Mo2Ru (I4/mmm), on the lattice of Ta2Ru / DFT-r2SCAN / ρλ figure of merit for basal-plane transport: 5.112 10⁻¹⁶ Ω m²
Zr-In-Al compound Zr4InAl (P-6m2) / DFT-PBEsol / ρλ figure of merit for basal-plane transport: 17.82 10⁻¹⁶ Ω m² / (ρλ)_c: 7.729 10⁻¹⁶ Ω m² / Hill-averaged Poisson ratio: 0.291 / v_L (polycrystal): 5.169 km/s / S-wave velocity of the polycrystalline material: 2.806 km/s / Debye temperature derived from elastic moduli: 338.9 K